| Compound | Symmetry | System | Method | Remark | Result |
|---|---|---|---|---|---|
| amorphous InGaZnO4 (cooled at 3 K/ps) | - | O atom (neighbours Ga at 1.93 Å (which has 4 O), Zn at 1.93 Å (4 O), In at 2.10 Å (5 O), Zn at 2.34 Å (5 O); H at 2.04 Å; 1.78 Å from the defect) at an O vacancy holding one H (charge -1; as H on metal; the missing O was bonded to 1 In, 1 Ga and 2 Zn; nearest metals Ga at 1.2 Å, Ga at 1.7 Å, Ga at 2.8 Å, Zn at 3.0 Å and In at 3.3 Å) | HSE06 on r²SCAN geometries | such values missed their lab check; a learned potential made the glass; it may ionize in a larger cell; metals trap two of the electrons, and in HSE06 such forms are almost never as stable as charge +1 | ¹⁷O QCC (C_Q) 4.17 MHz; EFG asymmetry parameter η 0.67 |
| Se interstitial defect inside an unsupported 2H-WSe₂ monolayer with 2% in-plane biaxial tensile strain | - | - | DFT-HSE06 | the same atoms are lower as another defect; may be a broken-symmetry spin state; such sites, shapes and spins missed their lab check | total magnetic moment (spin only) in charge state 0 0.0 μ_B; total magnetic moment (spin only) in charge state -1 1 μ_B |
| adsorbate-free Cu(111) | - | O atom (bonded to S, and to Cu of the surface) of intact adsorbed MeSO3H, at a coverage of 1.14/nm² | PBEsol ΔSCF on r²SCAN+rVV10 geometries | its lab check passed, but had no case like this | O 1s core-level binding energy relative to EF (calibrated against one experimental peak) 532.15 eV |
| one Ti atom on free-standing monolayer h-BN with a 21.8° tilt boundary of pentagons and heptagons, with B-B bonds | - | where it lands from above | r²SCAN+rVV10 | - | electrons lost by Ti according to Bader charge analysis 0.56 e; site-projected moment of Ti (Hirshfeld scheme) 3.02 μ_B; net spin moment 4 μ_B; distance of closest approach between Ti and N atoms 2.37 Å; distance of closest approach between Ti and B atoms 2.39 Å |
| hydroxylated (0001) surface of α-quartz SiO₂ with 9.7 geminal Si-OH groups per nm² | - | etch step (*O)SiCl3 + HF(g) → *OH + SiCl3F(g) (HF breaking the last Si-O back bond; once the site has reacted with 1 HCl), cell area 1.44 nm² | HSE06-D3(BJ)//r²SCAN+rVV10 | - | position of the slab's lowest empty electronic level after the step and loss of any gaseous product (vacuum level set to zero) -1.65 eV |
| amorphous In-Ga oxide (In:Ga = 1:1) | - | Ga atom (bonded to 4 O at 1.82 to 1.95 Å), defect-free, quenched sample 1 | LAK on r²SCAN geometries | such values missed their lab check; a learned potential made the glass | ⁷¹Ga quadrupolar coupling constant C_Q -25.3 MHz |
| subsurface interstitial C under the Al/Sc-terminated Al3Sc(111) surface | - | 1.1 C atoms/nm², most stable site up to 2.15 Å deep | BEEF-vdW on rescaled rev-vdW-DF2 geometries | the same calculation in rev-vdW-DF2 missed its lab check on pure metals | C absorption energy relative to CH₄(g) − 2 H₂(g) (negative if exothermic) 1.59 eV; energy relative to the adsorbed state C* -0.35 eV |
| neutral N atom interacting with a neutral Sn atom in vacuum | - | lowest electronic state located, positive if the negative end points away from Sn | scalar-relativistic r²SCAN | - | dipole moment function μ(R) at R = 1.6 Å 2.87 D; dipole moment function μ(R) at R = 1.8 Å 3.46 D |
| gaseous GeCl2(OH2) | - | name: aquadichlorogermanium | ωB97X-D3(BJ) | - | Ge(center)–Cl(ligand) distance 2.228 Å; Ge–O distance 2.276 Å; θ(Cl–Ge–Cl) 99 deg; θ(Cl–Ge–O) 85 deg |
| amorphous In-Zn oxide (In:Zn = 1:5) | - | O atom (bonded to 1 In and 3 Zn; 3.00 Å from the defect) at an O vacancy holding one H (charge -1; as H on metal; the missing O was bonded to 4 Zn; nearest metals Zn at 1.8 Å, Zn at 1.9 Å, Zn at 2.4 Å, Zn at 2.6 Å and Zn at 3.2 Å) | HSE06 on r²SCAN geometries | such values missed their lab check; a learned potential made the glass; it may ionize in a larger cell; metals trap two of the electrons, and in HSE06 such forms are almost never as stable as charge +1 | ¹⁷O QCC (C_Q) -1.12 MHz |
| beta-Si3N4 | P63/m | Cr on Si's site, neutral, 2 unpaired electrons, 1e20 defects/cm³ | PBEsol (partly with r²SCAN force constants) + T-matrix and Boltzmann transport | the same calculation in r2SCAN missed its lab check; leaves out scattering by the defect's spin or reorientation; this method makes the pure crystal's conductivity far too high | mean phonon-defect scattering rate at 2 THz (mass perturbation only) 0.12 ns⁻¹; mean phonon-defect scattering rate at 3 THz (mass perturbation only) 0.84 ns⁻¹; mean phonon-defect scattering rate at 4 THz (mass perturbation only) 2.3 ns⁻¹; mean phonon-defect scattering rate at 6 THz (mass perturbation only) 23 ns⁻¹; mean phonon-defect scattering rate at 8 THz (mass perturbation only) 31 ns⁻¹; mean phonon-defect scattering rate at 12 THz (mass perturbation only) 29 ns⁻¹ |
| P21/c monoclinic phase of HfO₂ with Ca dopants on 3.12% of cation sites and Nb co-dopants on 6.25% | - | σ = 0, single SQS configuration, Hf₂₉Nb₂CaO₆₄ | DFT-HSE06 | not checked against measurements | smallest pseudocubic lattice constant 5.125 Å; pseudocubic lattice parameter bpc, with apc ≤ bpc ≤ cpc 5.174 Å; max(apc, bpc, cpc) 5.302 Å |
| N interstitial solute at the (110) TB in MnP-type NiSi | - | 1 solute atom per 0.68 nm² | DFT-r2SCAN | not checked against measurements; the fracture surfaces are metastable | change in ideal work of separation per segregant atom, Rice-Wang thermodynamic model, segregant at its most favourable site on either fracture surface (negative if embrittling) -2.19 eV; change in work of separation per area, solute in the most favourable surface site on either side of the fracture -0.52 J/m2; energy to transfer the solute from an interstitial site in bulk NiSi to its most stable site on either fracture surface -2.69 eV |
| H interstitial in amorphous In-Ga-Zn-O (In:Ga:Zn = 2:2:1) | - | Fermi level at the conduction band minimum (CBM), statistics over 32 possible electron trap sites | DD-PBE0 | a learned potential made the glass | site fraction with stable q = +1 84 %; site fraction with stable q = -1 16 % |
| bond scission in SiCl₂N(C(CH₃)(NCH(CH₃)₂))(CH(CH₃)₂)* giving iPr-amd* + SiCl₂* on CoSi(100) with mixed Co/Si termination | - | iPr-amd: N,N'-diisopropylacetamidinate | r²SCAN+rVV10//rev-vdW-DF2 | the same calculation in rev-vdW-DF2 missed its lab check; the slab's lower magnetic state isn't used | forward activation barrier from the adsorbed reactant 0.28 eV |
| HfO₂ (polar orthorhombic Pca2₁) doped with Ga on 18.8% of the cation sublattice and charge-balanced by vacancies on 4.69% of O sites | - | zero stress, single Hf₂₆Ga₆O₆₁ SQS, single domain, axis 1 ∥ long axis, axis 3 ∥ P (fluorite reference) | DFT (LDA) | not checked against measurements | e33 piezoelectric coefficient -1.42 C/m2; e31 piezoelectric coefficient -0.55 C/m2; e32 piezoelectric coefficient -0.96 C/m2; e15 piezoelectric coefficient 0.08 C/m2; e24 piezoelectric coefficient 0.52 C/m2 |